[HISS] N_O in amorphous In-Ga-Zn-O (In:Ga:Zn = 4:1:1), at an O position whose bonds to In were 2.12, 2.15, 2.17 and 2.20 Å long before the defect was created (remark: a learned potential made the glass; not checked against measurements, and a related check on crystals missed; a single hole may be bound too weakly; one site in one model): transition level below conduction band (+1/0) = 0.87 eV, transition level below conduction band (0/-1) = 1.43 eV, transition level above valence band (+1/0) = 2.11 eV, transition level above valence band (0/-1) = 1.55 eV
[transition-state theory on r²SCAN+rVV10] clean (110) surface of tungsten, reaction HfCp(NMe2)3 → Hf(C5H5)(NMe2)2* + NMe2* (HfCp(NMe2)3 = (cyclopentadienyl)tris(dimethylamido)hafnium) at a full inhibitor layer of butanoic acid (bound by nPrCOOH → C4H7O* + O* + ½ H2; 4.0 per nm²), 1.48 nm² slab cell, gas phase at 10 Pa (remark: not checked against measurements; from a constrained structure, not a true saddle; with estimated vibrations): log10 of the prefactor of the reaction from the adsorbed state in s⁻¹ (250 °C) = 8.2, log10 of the rate constant of the reaction from the adsorbed state in s⁻¹ (250 °C) = -24.9
[RPBE//rev-vdW-DF2] the reaction CH3C(C)C(CC)CHCHCC* → CCCHCHCCC* + CH3CC* on Ru(0001): activation barrier from the adsorbed reactant = 0.87 eV
[DFT (LDA)] P42/nmc tetragonal Hf0.5Zr0.5O2, Ba on 3.12% of cation sites, compensating O vacancies on 1.56% of O sites, epitaxial constraint: polar phase (111), biaxial strain -1%, orientation of lowest energy for this phase, 1 SQS, Zr16Hf15BaO63 (remark: not checked against measurements; the tetragonal cell is distorted, and is tetragonal only on average): mean optical permittivity = 5.35
[r²SCAN+rVV10] short-circuited Mo(110)/wurtzite Al0.75Sc0.25N(0001)/Mo(110) capacitor, 8 cation planes thick, ordered alloy with zigzag chains of the rarer cation, bcc Mo strained to fit the film, abrupt single-domain model, at the interface that the polarization points away from (remark: not checked against measurements; the electrode is strained by up to 6.3%): areal density of contacts from the film's Sc to the electrode's Mo = 12.5 per nm², shortest length of contacts from the film's Sc to the electrode's Mo = 2.86 Å, mean length of contacts from the film's Sc to the electrode's Mo = 3.33 Å
[HSE06 (partly with r²SCAN force constants) + T-matrix and Boltzmann transport] silicon, substitutional Sn, BTE-RTA at 300 K, neutral defect density of 1e20 cm^-3 (remark: the same calculation in r2SCAN missed its lab check): phonon frequency (below which 50% of the heat is carried) = 1.7 THz, phonon mean free path (below which 50% of the heat is carried) = 850 nm
[DFT-r2SCAN] oxygen atom at a regular site near the amorphous HfO2/amorphous In3GaZn2O8 interface, 0.7 Å into the amorphous In3GaZn2O8 from interface 2, total charge +1, reaction: O-H → H on another O, sought towards the channel's middle (remark: one path at one site in one model; the end is hardly a minimum; only H's modes are counted, with one too many at the saddle; not checked against measurements): zero-point correction to the forward barrier (with hydrogen) = -0.092 eV, zero-point correction to the forward barrier (with deuterium) = -0.065 eV, zero-point correction to the reverse barrier (with hydrogen) = -0.080 eV, zero-point correction to the reverse barrier (with deuterium) = -0.057 eV, zero-point correction to the reaction energy (with hydrogen) = -0.012 eV, zero-point correction to the reaction energy (with deuterium) = -0.009 eV
[HSE06-D3(BJ)//r²SCAN+rVV10] amorphous Al2O3 with 7.2 OH per nm², reaction Si2H6 → SiH2(SiH3)* + H*, 1.11 nm² cell (remark: r2SCAN+rVV10 missed its lab check on barriers; a lower path may exist; one patch of a glass that a learned potential made; the saddle may be that of another motion; the slab has a lower form): transition-state energy (relative to the separated reactants) = 0.68 eV
[a mean-field microkinetic model on RPBE//rev-vdW-DF2 (worse than guessing on published processes)] thermal (plasma-free) ALD of Rh on Rh(111), RhH(CO)4 + N2H4 chemistry, doses: 10 Pa for 2 s then 100 Pa for 10 s, with 5 s purges (remark: this model missed its lab check; the model has no sink for the precursor's carbon, so any that stays limits growth; unlimited, CVD-like growth from an endless supply of gas): net Rh growth per cycle (100 °C) = 3200 atoms/nm², net Rh growth per cycle (200 °C) = 160000 atoms/nm², net Rh growth per cycle (300 °C) = 150000 atoms/nm², net Rh growth per cycle (400 °C) = 140000 atoms/nm²
[non-spin-polarized r²SCAN+rVV10//rev-vdW-DF2 in VASP] reaction CH3CH2CH* → CH3CH2C* + H* on CsCl-type RuSi(110) (remark: the same calculation in rev-vdW-DF2 missed its lab check; these minima needn't be the lowest): forward barrier from the local minimum just before the transition state = 0.204 eV, reverse barrier from the local minimum just after the transition state = 0.282 eV
[DFT-PBEsol] gallium nitride, migration of the Mg_Ga–V_Ga pair, path: the lowest for long-range travel within one plane, charge -4 (remark: the pair may not be bound; not checked against measurements): migration barrier = 2.05 eV
[r²SCAN on r²SCAN+rVV10 geometries] OH-terminated amorphous SiO2 (4.1 OH nm⁻²), adsorbed product of the step O-H* + O-HfBr3* → (O)2HfBr2* + HBr (earlier: HfBr4 binds at O-H and loses Br as HBr), coverage = 0.69/nm2 (remark: one small patch, and a learned potential made the glass; the surface is metastable, as it has a lower form; the product may have lower forms): shift of the vacuum level by the adsorbate (relative to the adsorbate-free surface) = 0.03 eV
[r²SCAN+rVV10//rev-vdW-DF2] Al(C2H5)3* on Al-terminated RuAl(100) precovered with 14.9 Al*/nm², slab cell with a surface area of 1.07 nm² (remark: the same calculation in rev-vdW-DF2 missed its lab check on clean surfaces; an adsorbed state may be short-lived; the layer is metastable): adsorption energy (negative if bound) = -1.44 eV, change in adsorption energy from the clean surface (positive if weaker) = 0.45 eV
[rev-vdW-DF2//r²SCAN+rVV10] bare Cu(111), reaction Ru(EtCp)2 → Ru(EtCp)* + EtCp* (Ru(EtCp)2 = bis(ethylcyclopentadienyl)ruthenium) at a full inhibitor layer of benzenethiol (bound by PhSH → C6H5S* + ½ H2; 5.4 per nm²), less one molecule per cell,, 1.48 nm² cell (remark: not checked against measurements; a surface atom is drawn up, over an unknown barrier; from a constrained structure, not a true saddle): transition-state energy (relative to the separated reactants) = 3.31 eV, activation barrier (from the adsorbed state) = 3.83 eV, shift of the transition-state energy by the inhibitor (inhibited less uninhibited surface, each at its best site) = 3.21 eV
[CCSD(T)//ωB97X-D3(BJ)] process e⁻ + AlCl(NH3) → AlCl⁻ + NH3 (DEA, gas phase) (remark: not checked against measurements): thermochemical threshold energy at 0 K = 0.29 eV
[DFT (LDA)] B-Lu co-doped wurtzite AlN with 4.17% B and 4.17% Lu on the cation sites, zero external stress, random alloy modelled by one Al44B2Lu2N48 SQS: static permittivity perpendicular to c (at fixed strain) = 8.55, static permittivity along c (at fixed strain) = 9.94